Calculated properties

[r2SCAN+rVV10] NH3 adsorbed on bare hexagonal La2O3(0001), coverage 0.83 per nm², intact: shortest bond length between an N atom of the adsorbate and an La atom of the surface = 2.71 Å, largest-magnitude change in N-H bond length on adsorption (signed) = 0.000 Å